Simulation summary

U$_2$N$_2$Te in I4/mmm, no. 139 by DFT (r2SCAN) => resistivity times mean free path along worst axis 169 ×10⁻¹⁶ Ω m², spin polarisation of current 100 %